{"formula": "Al1 Ga3 N4", "sg": "#215", "case": "Si on the Al site (Si_Al), at the allowed chemical potentials that minimize its formation energy", "xc": "r2SCAN with HSE06 band edges", "E_form (E_F at midgap) [eV]": -0.58}
{"formula": "Cd2 Hg1 Mg1 S4", "sg": "#121", "case": "Li on the Mg site (Li_Mg), at the allowed chemical potentials that minimize its formation energy", "xc": "r2SCAN+rVV10 with HSE06 band edges", "E_form (E_F at midgap) [eV]": 0.36}
{"formula": "Hg1 Mg4 S5", "sg": "#160", "case": "Hg antisite on the Mg site (Hg_Mg), 3a position (0, 0, 0.4), optimal growth conditions for forming this defect", "xc": "r2SCAN with HSE06 band edges", "E_form (E_F at midgap) [eV]": 0.03}
{"formula": "NaBr·2H2O", "sg": "#14", "case": "vacant O site (Va_O), Wyckoff 4e, fractional coordinates (0.21, 0.69, 0.83), defect formation energy minimized over allowed chemical potentials", "xc": "r2SCAN+rVV10 with HSE06 band edges", "remark": "further charges may be stable", "E_form (E_F at midgap) [eV]": 1.70}
{"formula": "zinc-blende GeSi", "case": "Zn on the Ge site (Zn_Ge), at the allowed chemical potentials that minimize its formation energy", "xc": "r2SCAN with HSE06 band edges", "remark": "further charges may be stable", "E_form (E_F at midgap) [eV]": 1.51}
{"formula": "monoclinic ZrO2", "sg": "P21/c", "case": "interstitial Zr, in the growth that favours it most", "xc": "r2SCAN with HSE06 band edges", "remark": "further charges may be stable", "E_form (E_F at midgap) [eV]": 0.11}
{"formula": "Ca2 Cu1 P3 Zn2", "sg": "#194", "case": "Cr on the Zn site (Cr_Zn), at the allowed chemical potentials that minimize its formation energy", "xc": "r2SCAN with HSE06 band edges", "remark": "further charges may be stable", "E_form (E_F at midgap) [eV]": 0.06}
{"formula": "Ag6 Mo10 O33", "sg": "#2", "case": "Ag interstitial (Ag_i), atomic chemical potentials pinned by the products of host decomposition", "xc": "r2SCAN with HSE06 band edges", "remark": "further charges may be stable", "E_form (E_F at midgap) [eV]": 0.11}